First-principles data

Cu2Au3Zn4 [Immm]; r²SCAN; average volume per atom: 14.9 Å³ per atom